pyrite-type OsSe2: theory against experiment

Cohesive energy
- calculated, r2SCAN+rVV10: 4.95 eV/atom
- calculated, GGA-PBE: 4.72 eV/atom
- calculated, RPA, on the r2SCAN structure: 4.76 eV/atom
- calculated, r²SCAN: 4.66 eV/atom
- lab: 4.42 eV per atom (heats of formation)